| Formula | Symmetry | System | Theory | Valence band maximum below the vacuum level [eV] |
|---|---|---|---|---|
| Al2B2P3Sb | R3m | (11-20) surface, 3.7 Å film | r2SCAN meta-GGA | 5.12 |
| trigonal cadmium iodide | P-3m1, no. 164 | 2D sheet, thickness of 2 layers | PBEsol+D3(BJ) | 6.35 |
| (11-20)-oriented trigonal AsIn4N3 surface | P3m1, no. 156 | thickness t = 5.5 Å | r2SCAN meta-GGA | 5.11 |
| Cs3CoH6 | Fm-3m | (110) surface, 9.3 Å film | r2SCAN meta-GGA | 2.51 |
| (100)-oriented orthorhombic ordered Hg0.5Zn0.5Te surface | Pna2_1, no. 33 | thickness t = 7.7 Å | r2SCAN meta-GGA | 5.32 |
| (110)-oriented orthorhombic ClKORb2 surface | Cmcm, no. 63 | thickness t = 3.9 Å | HSE06 hybrid DFT | 2.65 |
| (100)-oriented orthorhombic potassium aurate surface | Cmcm, no. 63 | thickness t = 8.7 Å | DFT (PBEsol) | 3.75 |
| (110)-oriented cubic BaBiHgRb surface | F-43m, no. 216 | thickness t = 11.9 Å | SCAN | 2.81 |
| monoclinic ordered MoSe0.5Te1.5 | P2/m, no. 10 | 2D sheet, thickness of 2 layers | r2SCAN+rVV10 | 5.28 |
| (010)-oriented monoclinic AuCuRb2Te2 surface | C2/m, no. 12 | thickness t = 8.1 Å | DFT-LDA | 3.42 |
| (100)-oriented orthorhombic ordered In0.4Ga0.6As0.4Sb0.6 surface | Imm2, no. 44 | thickness t = 6.5 Å | HISS | 5.07 |
| NpO5Se | - | 2D sheet | HSE06 hybrid DFT | 8.06 |